Crystal & Theory & Remark & Result \\
\hline
a single Cu adatom on Cu(100) with a quarter monolayer of S & PBEsol & not checked against measurements; the added element's arrangement is assumed & lowest-barrier direction's hop activation energy 0.822 eV \\
single iridium adatom on two pseudomorphic layers of Rh on Ir(111) & RPBE & not checked against measurements; functionals disagree on its spin; the added element's arrangement is assumed & lowest-barrier direction's hop activation energy 0.313 eV \\
single Ru adatom on Mo(110) with 0.25 ML Au substituted into the top layer & PBEsol & not checked against measurements; the added element's arrangement is assumed & lowest-barrier direction's hop activation energy 1.447 eV; exchange-mechanism migration barrier of the adatom at the surface 0.804 eV \\
a single Cu adatom on W(110) with Zr in a quarter of its top layer & RPBE & not checked against measurements; the added element's arrangement is assumed & lowest-barrier direction's hop activation energy 0.640 eV \\
individual Cl atom on the (0001) surface of Co & r2SCAN+rVV10 & this method missed its lab check on barriers & lowest-barrier direction's hop activation energy 0.212 eV \\
single Mn atom adsorbed on Ru(0001) with a monolayer of H in the fcc hollow sites & RPBE & the same calculation in r2SCAN+rVV10 missed its lab check on barriers & lowest-barrier direction's hop activation energy 0.231 eV \\
single Mo adatom on Ta(110) with 0.25 ML Au substituted into the top layer & PBEsol & not checked against measurements; the added element's arrangement is assumed & lowest-barrier direction's hop activation energy 1.285 eV; exchange-mechanism migration barrier of the adatom at the surface 1.068 eV \\